Calculated properties

[PBEsol on HSE06 geometries] monoclinic HfO2(001) slab supported on non-crystalline SiO2, O vacancy with added N (charge +2; spin moment 1 μB; 0.3 Å into the amorphous SiO2 from the interface; nearest its centre are N at 0.0 Å, O at 1.4 Å and Si at 1.8 Å) in a stack (remark: atoms' shifts narrowly missed their lab check; one small model of the interface; includes a wider rearrangement of the stack; atoms move off their sites): initial-state O 1s binding-energy shift caused by the defect (one atom 1.4 Å from the defect's centre) = 2.28 eV, initial-state Si 2p binding-energy shift caused by the defect (one atom 1.8 Å from the defect's centre) = 0.74 eV, initial-state Hf 4f binding-energy shift caused by the defect (one atom 2.3 Å from the defect's centre) = 0.52 eV, initial-state O 1s binding-energy shift caused by the defect (one atom 2.5 Å from the defect's centre) = 1.36 eV, initial-state O 1s binding-energy shift caused by the defect (one atom 2.6 Å from the defect's centre) = 0.97 eV, initial-state O 1s binding-energy shift caused by the defect (one atom 2.8 Å from the defect's centre) = 0.70 eV
[r2SCAN-D4//ωB97X-D3(BJ)] exchange reaction MoO2Br2(g) + SiCl(CH3)3(g) → MoO2BrCl(g) + SiBr(CH3)3(g) (remark: not checked against measurements): reaction enthalpy at 298 K = 8.2 kJ/mol
[RPBE] diffusion of the pair of substitutional Co and a vacancy on Ni sites in bulk MnP-type NiSi (remark: not checked against measurements): migration barrier = 2.45 eV
[DD-r2SCAN] α-quartz silica, hydrogen–vacancy complex (H_i–V_Si), net spin 2 μB at charge +1 and 1 μB at charge 0 (remark: such values missed their lab check): relaxation energy (charge +1, from the geometry of charge 0) = 2.89 eV, relaxation energy (charge 0, from the geometry of charge +1) = 4.52 eV
[r2SCAN+rVV10] bare β-Si3N4 (0001) surface, C atom (in C8H12Pt; bonded to 2 H and C, and to Si of the surface) of reacted Pt(MeCp)Me3 (split into C9H15Pt (on N and Si) and H (on N)), coverage 0.67 per nm² (remark: the surface is metastable, as it has a lower form; other products may be lower): shortest bond length C-H = 1.09 Å, longest bond length C-H = 1.10 Å, bond length C-C = 1.48 Å, bond length C-Si (to the surface) = 1.90 Å, height above the adsorbate-free surface's top heavy atom = 1.6 Å
[LAK + defect scattering theory] pentatitanium trisilicide (Ti5Si3) [P63/mcm, hexagonal], vacancy–nitrogen complex (V_Ti–N_i), vacancy on the 6g Ti site, in a hole beside the vacant site (remark: not checked against measurements; only the initial slope, as a whole at.% may add far less; probably only metastable against splitting into two defects): residual resistivity in the dilute limit (averaged over directions) = 89.0 μΩ cm per at.%
[optB86b-vdW] antiparallel bilayer SnS2 sliding from AbC AcB to AbC BaC stacking, at +4% biaxial strain, sites lettered from the bottom, anions in capitals (remark: not checked against measurements; this method probably binds layers somewhat too strongly): interlayer binding energy = 19.96 meV/Å², sliding barrier = 25.68 meV per unit cell, sliding barrier per area = 2.036 meV/Å²
[rev-vdW-DF2] Ir(111) covered by a quarter monolayer of fcc-hollow O in a (2×2) structure, band of the skeletal bend at C bonded to three C and Pt (the higher in wavenumber of 2 such; 2 modes per cell) at the reacting site after the step Pt(MeCp)Me3 → C9H15Pt* + H* (Pt(MeCp)Me3 dissociates at a C-H bond of the ring's methyl), 1.0 nm² cell (remark: not checked against measurements; the product may have lower forms): infrared intensity (per cell, field normal to the surface) = 4.6 km/mol